Q: What does PBEsol give for Mn$_3$CoNi$_2$ (P4/mmm)?
A: The a-axis lattice constant is 2.869 Å, the cell parameter along the c axis is 8.488 Å, the volumetric mass density is 8.109 g/cm^3, the mean nearest-neighbour (NN) spacing is 2.467 Å and the average distance from Co to its 8 nearest neighbors is 2.456 Å.

Q: What does PBEsol give for B2 RhAl (uniaxial strain ∥ [110]: -2%)?
A: The lowest zone-centre optic mode frequency (negative when imaginary) is 275.8 cm^-1.